Computed values

Q: What does DD-r²SCANH with spin-orbit coupling give for defect chalcopyrite Al₂CdTe₄ [No. 82]?
A: The Eg^dir − Eg (DD-r2SCANH) is 0.00 eV.

Task: estimate the DD-r²SCANH with spin-orbit coupling result for BaAg2GeS4 [I-42m].
Answer: Eg^dir − Eg (DD-r2SCANH) 0.42 eV